Calculated properties

r2SCAN gives AgZnMn4Se8 (space group F-43m) (at 300 K) a cubic forces at classical thermal displacements percent of harmonic of 23, a four phonon percent of heat carrying phonons scattering of 10 and a tunnelling percent of conductivity of 9.